Simulation summary

## NdScSb (#139)
r2SCAN results
K0: 70 GPa

## thulium aluminum garnet (Tm3Al5O12)
r2SCAN results
K0: 195 GPa

## HfCu (#129), non-spin-polarized
r2SCAN+rVV10 results
K0: 140 GPa

## Mg2InSbN4 (Pmn21)
r2SCAN+rVV10 results
K0: 134 GPa